Simulation summary

Q: What does MACE-MPA-0 (machine-learned potential) give for a (10-11)-oriented PdNi4 surface (R-3m, No. 166) (4.5 Å film)?
A: The γ_surf is 1.95 J/m^2.